{"compound": "Ge2 Sn1 Zr5", "space_group": "Fmmm", "system": "tin-site zinc (Zn_Sn), 1 out of 4", "method": "r2SCAN+SOC", "density of states within about 0.4 eV of the Fermi level [states/eV per atom]": 0.931}